{"compound": "tetragonal Sc4FeCo", "space_group": "P4/mmm, no. 123", "method": "r²SCAN", "wavelength (dip in reflectance) [nm]": 410, "reflectance (dip in reflectance) [%]": 42}